Relaxed structures from a DFT study of an O vacancy near the interface of HfO2/SiO2 on Si(001)

They can include metastable forms and reference structures, such as a clean host or a free molecule. Learned potentials proposed many of the starting structures, and made any amorphous part.

A periodic cell (H8Hf66O259Si244, charge +1, net moment 1 μB), relaxed in HSE06:
577
Lattice="10.8885 10.8885 0 -10.8885 10.8885 0 1.0762 -0.3654 37.9438" pbc="T T T"
O -8.022 13.623 0.142
O 2.866 13.618 0.144
O -2.553 8.111 0.199
O -2.56 18.994 0.191
Si -1.402 9.254 0.272
Si -6.85 14.749 0.297
Si 4.037 14.746 0.294
Si -1.43 20.159 0.258
Si 1.62 1.718 0.411
Si 2.019 7.053 0.378
Si -6.762 9.401 0.436
Si 4.111 9.39 0.426
Si 1.607 12.623 0.426
Si 2.017 17.963 0.366
Si -3.678 6.98 0.501
Si -3.683 17.862 0.491
Si -1.716 3.568 0.625
Si -3.359 12.681 0.601
Si 7.499 12.68 0.588
Si -1.698 14.462 0.627
Si 0.249 19.048 1.537
Si 0.257 8.139 1.556
Si -8.043 10.947 1.629
Si 2.836 10.943 1.622
Si 3.033 5.462 1.726
Si 5.64 8.193 1.744
Si -2.384 10.896 1.724
Si 8.482 10.901 1.717
Si -5.207 13.669 1.659
Si 5.672 13.674 1.668
Si 3.027 16.36 1.71
Si 0.113 2.755 1.837
Si -2.576 5.386 1.803
Si -5.24 8.198 1.754
Si -2.572 16.279 1.796
Si 0.115 13.655 1.862
Si -1.096 6.789 2.998
Si -9.354 9.539 2.994
Si 1.538 9.534 3
Si 7.036 9.569 3.047
Si -6.605 12.272 2.983
Si 4.274 12.269 2.981
Si -1.094 17.689 2.987
Si 1.562 4.152 3.062
Si -6.542 6.804 3.122
Si 4.351 6.802 3.128
Si -3.841 9.571 3.053
Si 1.569 15.055 3.068
Si -1.096 1.292 3.182
Si -3.961 4.112 3.161
Si -1.089 12.181 3.195
Si -3.955 14.998 3.154
Si -2.532 2.708 4.427
Si 0.219 5.483 4.437
Si -7.972 8.194 4.379
Si -2.474 8.162 4.372
Si 2.92 8.191 4.384
Si -5.248 10.918 4.383
Si 5.634 10.916 4.381
Si -7.954 13.63 4.375
Si -2.531 13.597 4.431
Si 2.933 13.632 4.375
Si 0.217 16.383 4.434
Si -2.477 19.054 4.365
Si -5.244 5.471 4.534
Si -10.627 10.839 4.489
Si 0.268 10.835 4.497
Si -5.238 16.355 4.533
Si -1.152 4.089 5.767
Si 4.257 4.083 5.797
Si -3.827 6.836 5.799
Si 1.574 6.843 5.772
Si -6.597 9.545 5.753
Si -1.144 9.497 5.792
Si 4.291 9.545 5.757
Si -9.277 12.261 5.78
Si -3.898 12.255 5.775
Si 1.614 12.262 5.784
Si 6.989 12.253 5.771
Si -1.149 14.982 5.764
Si 4.257 14.972 5.799
Si -3.824 17.724 5.797
Si 1.573 17.737 5.772
Si -1.146 20.387 5.787
Si 0.218 2.728 7.124
Si 2.915 5.473 7.128
Si -5.223 8.193 7.129
Si 5.668 8.191 7.129
Si -2.519 10.887 7.106
Si 8.368 10.887 7.103
Si -5.246 13.619 7.132
Si 0.218 13.618 7.123
Si 5.644 13.618 7.13
Si 2.914 16.363 7.127
Si -2.492 5.448 7.156
Si 0.213 8.156 7.158
Si -7.931 10.907 7.151
Si 2.958 10.908 7.154
Si -2.49 16.337 7.156
Si 0.212 19.049 7.156
Si -1.168 1.362 8.464
Si -3.885 4.082 8.488
Si 1.565 4.115 8.479
Si -6.59 6.811 8.48
Si -1.14 6.806 8.527
Si 4.3 6.811 8.48
Si -9.312 9.53 8.488
Si -3.857 9.548 8.491
Si 1.577 9.529 8.489
Si 7.033 9.548 8.49
Si -6.569 12.268 8.514
Si -1.167 12.251 8.465
Si 4.321 12.268 8.514
Si -3.884 14.971 8.487
Si 1.565 15.005 8.479
Si -1.139 17.696 8.526
Si 2.957 2.785 9.825
Si -5.237 5.447 9.85
Si 5.652 5.446 9.849
Si -7.932 8.182 9.848
Si 2.957 8.181 9.848
Si 0.173 10.869 9.817
Si 11.061 10.869 9.817
Si -2.536 13.596 9.843
Si 8.352 13.596 9.843
Si 2.958 13.674 9.825
Si 0.214 5.442 9.874
Si -2.518 8.178 9.866
Si 8.371 8.179 9.865
Si -5.19 10.912 9.859
Si 5.7 10.912 9.859
Si 0.216 16.331 9.874
Si 1.566 1.379 11.059
Si 1.567 12.268 11.057
Si -1.2 4.085 11.182
Si -3.898 6.818 11.206
Si 1.589 6.821 11.205
Si 6.992 6.818 11.203
Si -6.528 9.533 11.187
Si 4.361 9.533 11.185
Si -1.198 14.973 11.181
Si 1.59 17.709 11.206
Si 4.319 4.106 11.257
Si -1.179 9.539 11.251
Si 9.71 9.539 11.251
Si -3.857 12.246 11.274
Si 7.031 12.247 11.275
Si 4.319 14.995 11.258
Si 0.176 2.654 12.416
Si -7.917 10.974 12.387
Si 2.973 10.974 12.386
Si 0.179 13.542 12.415
Si -2.546 5.466 12.557
Si 2.968 5.516 12.592
Si -5.203 8.18 12.622
Si 0.223 8.173 12.564
Si 5.686 8.179 12.619
Si -5.21 13.618 12.642
Si 5.68 13.619 12.644
Si -2.545 16.354 12.553
Si 2.969 16.405 12.594
Si 0.223 19.062 12.563
Si -2.555 10.849 12.684
Si 8.334 10.849 12.683
Si 1.531 4.043 13.689
Si -9.217 9.604 13.727
Si 1.673 9.604 13.725
Si 1.534 14.931 13.691
Si -1.156 6.818 13.916
Si -6.607 12.203 13.913
Si -1.097 12.211 13.908
Si 4.281 12.203 13.913
Si 9.79 12.211 13.91
Si -1.157 17.705 13.912
Si -6.632 6.921 14.038
Si 4.257 6.92 14.034
Si -3.871 15.014 13.999
Si 7.016 15.014 14.005
Si -3.881 9.48 14.139
Si 7.007 9.479 14.135
Si 2.62 2.518 15.046
Si 0.045 5.178 15.049
Si 0.046 16.068 15.046
Si 0.565 0.185 15.144
Si 0.566 11.073 15.143
Si 2.622 13.406 15.05
Si -2.162 2.97 15.165
Si -7.607 8.777 15.202
Si 3.284 8.776 15.197
Si -5.789 10.403 15.216
Si 5.101 10.402 15.213
Si -2.161 13.86 15.16
Si -5.028 5.766 15.3
Si 5.86 5.763 15.295
Si 8.24 7.844 15.447
Si -2.645 7.845 15.454
O 1.565 1.394 15.586
O 1.566 12.282 15.589
O -1.047 14.973 15.649
O -1.048 4.084 15.653
O -3.824 6.765 15.758
O 7.063 6.764 15.755
H 0.828 5.8 16.139
H 0.829 16.691 16.135
O 3.039 3.334 16.388
O 3.045 14.217 16.394
O 0.323 10.248 16.544
O -2.727 13.095 16.488
O 8.165 13.091 16.496
O 0.321 21.14 16.545
H -5.512 10.83 16.617
H 5.378 10.827 16.615
O 5.137 5.381 16.704
O 2.503 8.655 16.668
O 5.137 16.277 16.711
O 2.498 19.546 16.672
O -1.977 8.099 16.945
O -1.979 18.99 16.936
Si 1.296 9.363 17.51
Si 1.291 20.254 17.514
Si 2.576 3.391 17.933
Si 2.58 14.281 17.938
O -4.432 14.405 17.922
O 6.459 14.409 17.919
O -0.854 5.927 17.993
Si -3.029 13.603 17.989
Si 7.858 13.601 17.995
O -0.852 16.818 17.981
O 1.058 3.992 18.07
Si 5.306 4.632 18.111
O 1.062 14.883 18.068
Si 5.311 15.525 18.117
Si -1.091 7.518 18.182
O 0.348 8.252 18.203
Si -1.097 18.406 18.175
O 0.339 19.146 18.206
O -1.677 3.487 18.483
O -8.234 12.798 18.549
O -1.676 14.38 18.473
O 3.813 4.213 18.614
Si -0.397 4.503 18.632
O 2.654 12.801 18.561
O 3.818 15.103 18.619
Si -0.396 15.395 18.624
O -8.923 10.265 18.68
O 1.973 10.264 18.674
O -3.387 12.371 18.945
O 7.484 12.373 18.952
O -4.945 5.558 19.294
O 5.928 5.558 19.29
Si -8.837 11.658 19.498
Si 2.058 11.651 19.502
O -1.849 7.767 19.627
O -1.869 18.644 19.614
O 0.543 1.271 19.864
O 0.554 12.142 19.889
O -4.217 10.072 19.961
O 6.651 10.08 19.986
O -0.183 4.734 20.209
Si -3.351 11.431 20.239
O -0.191 15.625 20.201
Si 7.522 11.439 20.252
O -1.766 11.126 20.474
O 9.111 11.148 20.48
Si -4.51 5.178 20.807
Si -4.536 16.072 20.804
O -7.978 11.5 20.853
O 2.926 11.481 20.851
Si -0.499 1.038 21.046
O -3.07 4.53 21.105
Si -0.499 11.91 21.062
O -3.093 15.43 21.103
Si -1.683 7.993 21.224
Si -1.707 18.875 21.21
Hf -4.885 8.784 21.268
Hf 5.971 8.797 21.296
O -5.635 15.045 21.445
O 5.269 15.047 21.441
O -4.516 6.652 21.506
O 6.334 6.658 21.503
O -3.833 12.106 21.618
O 7.042 12.111 21.632
O -0.562 19.846 21.621
O 3.241 5.767 21.711
O -0.528 8.942 21.652
O 3.236 16.652 21.656
Hf -1.174 4.477 21.823
Hf -1.191 15.349 21.806
O -0.852 2.42 21.9
O -6.731 8.231 21.883
O -0.858 13.297 21.898
O 4.135 8.234 21.956
O 7.825 8.547 22.023
O -3.04 8.553 22.032
O -1.574 6.576 22.069
O -1.583 17.465 22.062
O 1.554 18.612 22.118
O 2.818 3.161 22.185
Si 3.871 4.367 22.215
O 1.543 7.692 22.219
O 2.835 14.044 22.166
Si 3.872 15.263 22.185
O 0.186 0.298 22.318
O 0.162 11.169 22.347
Si 3.005 7.183 22.43
Si 3.008 18.084 22.352
O -5.45 10.238 22.561
O 5.403 10.258 22.584
Hf -7.784 11.938 22.765
Hf 3.117 11.929 22.756
O 0.371 15.69 23.139
Hf 0.694 20.133 23.105
O 0.387 4.826 23.168
Hf 0.695 9.242 23.17
Hf -3.313 6.635 23.323
O -8.294 9.965 23.265
O 2.588 9.973 23.301
Hf -3.335 17.525 23.308
Hf -4.322 11.735 23.502
Hf 6.561 11.743 23.518
O -6.012 12.822 23.549
O 4.861 12.815 23.581
O 1.581 12.715 23.728
O 1.574 1.834 23.752
O -4.426 5.01 23.825
O 3.827 15.496 23.841
O -4.444 15.911 23.831
Hf -0.466 1.559 23.933
O 3.831 4.579 23.877
O -2.054 15.754 23.93
O -2.039 4.885 23.963
O -5.016 7.602 24.049
Hf -0.457 12.433 23.951
O -2.49 12.863 23.996
O 8.39 12.885 23.997
O 3.333 18.101 24.026
O 3.34 7.187 24.106
O 5.866 7.608 24.062
Hf -6.448 9.184 24.092
Hf 4.439 9.195 24.145
Hf 1.825 3.838 24.197
Hf 1.831 14.727 24.166
O 0.558 18.722 24.629
Hf -0.461 6.054 24.742
O 0.589 7.841 24.723
O 10.614 10.622 24.706
Hf -0.482 16.929 24.701
O -2.162 7.455 24.785
O -0.241 10.617 24.757
O -2.181 18.333 24.764
O -4.692 10.159 24.892
O 6.209 10.162 24.897
Hf 5.024 5.918 25.011
O -7.208 11.248 25.047
Hf -3.4 14.495 24.989
Hf 7.489 14.506 25.01
Hf 5.03 16.807 24.982
O 3.705 11.207 25.111
O 0.091 3.08 25.259
O 0.107 13.953 25.261
O 1.358 16.382 25.436
O 1.365 5.483 25.501
O -4.333 12.57 25.508
O 6.558 12.573 25.525
Hf -6.368 13.092 25.681
Hf 4.519 13.078 25.711
O 2.694 3.023 25.939
O 2.699 13.906 25.894
O -5.298 14.901 25.918
O 5.568 14.904 25.934
O -7.201 8.786 25.992
Hf 2.135 18.216 25.98
Hf 2.166 7.293 26.084
O 3.707 8.757 26.063
O -4.191 6.279 26.33
O 6.671 6.302 26.334
O -2.287 9.778 26.533
O 8.591 9.777 26.508
O 3.74 16.936 26.497
O -1.107 6.023 26.621
O 3.764 5.959 26.594
O -1.12 16.89 26.579
Hf -4.084 10.651 26.742
Hf -2.594 7.592 26.779
Hf 8.292 7.597 26.759
Hf -0.361 10.42 26.811
Hf 10.51 10.446 26.754
Hf 6.817 10.668 26.751
O 1.255 20.021 26.83
O 1.43 0.788 26.855
O -2.922 3.765 26.911
O 1.29 9.108 26.93
Hf -7.893 10.481 26.863
Hf 3.024 10.469 26.939
O 1.458 11.659 26.893
O -2.906 14.657 26.883
O -0.957 12.342 27.048
O 9.899 12.36 27.023
Hf 0.906 2.73 27.156
Hf 0.934 13.602 27.15
O -6.206 11.788 27.317
O 4.68 11.808 27.371
O -4.389 8.823 27.555
O 6.487 8.851 27.571
Hf -4.385 4.932 27.897
Hf -4.38 15.829 27.866
O -0.902 7.947 28.041
O 1.899 17.783 28.036
O -0.924 18.82 27.987
O -0.536 3.941 28.193
O 2.001 6.888 28.171
O -3.653 12.06 28.161
O 7.241 12.057 28.181
O -0.51 14.809 28.188
Hf -2.027 13.404 28.344
O 2.231 14.681 28.324
O 2.166 3.808 28.418
Hf 8.854 13.402 28.37
O -5.99 14.574 28.405
O 4.9 14.593 28.479
Hf 3.359 16.372 28.468
O -2.868 17.083 28.528
Hf 3.412 5.41 28.575
O -2.868 6.188 28.561
Hf -0.936 5.876 28.747
Hf -0.936 16.763 28.713
O -5.688 6.41 28.836
O -8.143 9.677 28.817
O 10.571 10.306 28.832
O 5.216 6.394 28.901
O 2.759 9.744 28.927
O -0.272 10.35 28.894
Hf 0.813 19.401 28.948
Hf 0.831 8.528 29.015
Hf -5.316 12.794 29.154
Hf 5.586 12.798 29.214
O 0.802 1.876 29.299
Hf -5.122 8.328 29.375
Hf 5.756 8.35 29.389
O 0.898 12.788 29.409
O -3.594 14.415 29.37
O 7.303 14.397 29.42
O -5.496 10.476 29.599
O 5.406 10.521 29.669
O -7.198 12.363 29.817
O 3.719 12.437 29.919
O 0.192 6.926 30.132
O 0.141 17.847 30.099
Hf 2.273 2.824 30.214
Hf 2.346 13.904 30.215
O -1.677 12.791 30.256
O 9.203 12.752 30.267
O -3.513 8.243 30.368
O 7.35 8.241 30.398
Hf -7.285 10.352 30.44
O 2.862 16.06 30.359
Hf 3.625 10.415 30.549
Hf 10.772 11.344 30.541
O 3.219 4.719 30.565
Hf -0.014 11.408 30.605
O -1.249 4.583 30.824
O -1.338 15.552 30.762
O -6.495 8.502 30.885
O 4.416 8.51 30.909
O 0.834 9.376 30.927
O 0.878 20.256 30.86
O -5.039 13.393 31.168
O 5.853 13.421 31.254
Hf -2.959 14.194 31.324
Hf 7.929 14.17 31.409
O 1.752 0.893 31.495
O 1.932 11.73 31.625
O 1.078 14.62 31.687
O 1.217 3.674 31.8
Si -3.172 8.472 31.925
Si -0.214 4.449 32.048
Si 7.66 8.434 31.967
Si -0.299 15.41 31.985
O -3.817 4.984 32.089
O 3.524 14.361 32.051
O -3.813 15.847 32.054
Hf 0.217 18.792 32.132
O 2.443 7.213 32.213
O -1.714 7.91 32.19
Hf 0.257 7.86 32.156
O 9.789 10.918 32.235
O -1.774 18.756 32.227
O -3.413 10.029 32.264
O -1.057 11.181 32.322
O 2.386 18.228 32.284
O 7.369 9.967 32.368
Hf 2.527 16.171 32.439
Hf 2.596 5.272 32.478
O -7.185 12.865 32.545
Si 4.819 13.538 32.515
O 0.421 5.809 32.632
O -7.439 10.211 32.626
O 7.82 12.63 32.639
O 0.354 16.748 32.602
O 3.239 9.86 32.73
O -3.26 12.669 32.662
Si -5.483 12.936 32.702
O 6.444 7.596 32.774
O -4.356 7.674 32.771
O 4.714 5.924 32.926
Si 8.354 11.147 32.935
Si -2.538 11.224 32.937
Si -8.228 11.634 32.857
O 4.226 12.058 32.865
O 4.734 16.977 32.936
Hf 4.116 8 32.961
Hf -6.842 8.078 32.971
Si 2.736 11.381 33.013
O -1.03 3.56 33.147
Si 6.366 5.927 33.093
Si -4.5 6.022 33.094
O -1.109 14.495 33.087
O 0.313 8.72 33.934
O -5.396 14.141 33.852
O 5.418 14.237 33.857
O 0.262 19.638 33.921
O 1.898 0.863 34.242
O 1.921 11.681 34.333
O 2.513 5.172 34.423
O 2.47 16.185 34.394
O -3.701 5.897 34.508
O -2.694 10.994 34.542
O -3.708 16.729 34.497
O 8.243 10.978 34.557
Si -0.877 3.44 34.81
O 3.445 7.6 34.784
Si -0.896 14.337 34.75
O 3.399 18.618 34.808
O 0.629 13.792 35.092
O 0.649 2.912 35.168
O -1.605 7.465 35.247
O -1.642 18.356 35.236
O -1.274 4.917 35.313
O -2.086 13.393 35.26
O 3.482 13.442 35.334
O 8.814 13.391 35.304
O -1.267 15.806 35.295
O 3.512 2.522 35.351
Si 2.48 6.44 35.436
Si -0.107 8.125 35.368
Si -5.764 13.704 35.407
Si 5.106 13.707 35.386
Si 2.448 17.423 35.429
Si -0.158 19.053 35.358
Si 1.978 1.954 35.459
Si -2.409 6.08 35.491
O 6.2 12.488 35.511
Si 1.958 12.855 35.464
Si -2.415 16.956 35.479
Si -3.072 12.148 35.609
Si 7.806 12.146 35.585
O -4.682 12.477 35.604
O 0.965 6.955 35.672
O 0.932 17.915 35.705
O -0.037 9.188 36.618
O -5.458 14.725 36.635
O 5.433 14.701 36.633
O -0.11 20.124 36.603
O 1.914 1.205 36.891
O 2.886 5.904 36.907
O 1.873 12.158 36.919
O 2.879 16.848 36.881
O -3.039 6.026 36.98
O -3.041 16.899 36.971
O -2.688 11.67 37.083
O 8.12 11.676 37.084
H -0.177 3.637 37.237
H -5.037 9.611 37.17
H 5.832 9.596 37.157
H -0.158 14.505 37.23
O -6.772 7.911 37.898
O 4.102 7.896 37.888
